Simulation summary

transition-state theory on rev-vdW-DF2//r²SCAN+rVV10 (no better than guessing on published processes) predicts that the initial uptake of HfCl4 with no inhibitor on disordered RuO2 layer on Ru(0001), with 3.8 OH per nm² (a model of ruthenium's native oxide) versus amorphous SiO2 with 4.1 OH per nm² (precursor at 10 Pa) (remark: this method missed its lab check on sticking probabilities; first steps on ideal surfaces, not a film's selectivity; one patch of a glass that a learned potential made; the slab has a lower form; this approach missed its lab check on selectivity; uptake on oxidised Ru may be too high) has a log10 of the uptake rate on oxidised Ru over that on SiO2 (150 °C) of 0.1, a log10 of the uptake rate on oxidised Ru over that on SiO2 (250 °C) of 0.4 and a log10 of the uptake rate on oxidised Ru over that on SiO2 (350 °C) of 0.1.